First-principles data

r2SCAN molecular dynamics gives the recoil ejection of SiF from the surface of H-terminated Si(110) (initially one H per surface Si) with 4.8 H atoms per nm² replaced by F (1.25 nm² cell, 0 K, initial velocity along the outward normal given to the whole SiF unit, which is anchored by 3 Si-Si bonds and whose Si sits 1.29 Å below the top atom) (remark: this method missed its lab check on differences between elements' cohesive energies; a weaker kick sends it skimming sideways, and might free it in the end; the threshold for a recoil of one of its atoms alone could be quite different) a recoil energy threshold of 9.25 eV and a threshold recoil energy normalized to the frozen-atom removal energy of 1.41.
r2SCAN molecular dynamics predicts that the recoil ejection of O from the surface of initially bare TiN(100), then modified (added O: 16.8 per nm²) (kick along the outward normal to the O atom, which has 2 O-Ti bonds to the surface and lies 3.24 Å below the highest atom, 0.71 nm² cell at 0 K) (remark: not checked against measurements) has a recoil energy threshold of 10.1 eV and a threshold recoil energy normalized to the frozen-atom removal energy of 1.17.
r2SCAN molecular dynamics gives the recoil ejection of HfF from the surface of HF-modified monoclinic HfO2(-111) (3.1 HF/nm², starting from the bare surface) (whole HfF group kicked along the outward surface normal, 5 Hf–O bonds to the surface, group's Hf atom 2.23 Å below the topmost atom, 1.31 nm² cell, 0 K) (remark: not checked against measurements; it probably comes clear as an ion, and the cost of making it neutral is counted; may be off, as the trajectory didn't conserve energy well; it passes close to another atom; a weaker kick sends it skimming sideways, and might free it in the end; the threshold for a recoil of one of its atoms alone could be quite different) a critical recoil energy for the Hf to be ejected as HfFO2 of 25.2 eV.